When SrSnS₃ (space group Pnma, no. 62) is calculated with r²SCAN, the frequency of the most intense Raman mode is 300 1/cm, the integrated intensity of the strongest Raman line as a percentage of the total is 37, the Raman efficiency dS/dΩ of the most intense line is 7200 ×10⁻⁹ per cm per sr, the total Raman scattering efficiency S is 19000 ×10⁻⁹ per cm per sr and the average electronic permittivity εel is 7.06.
When Sr₅CaAl₂O₈F₂ (space group Fmm2, no. 42) is calculated with r²SCAN, the frequency of the most intense Raman mode is 679 1/cm, the integrated intensity of the strongest Raman line as a percentage of the total is 14, the Raman efficiency dS/dΩ of the most intense line is 7.3 ×10⁻⁹ per cm per sr, the total Raman scattering efficiency S is 52 ×10⁻⁹ per cm per sr and the average electronic permittivity εel is 3.20.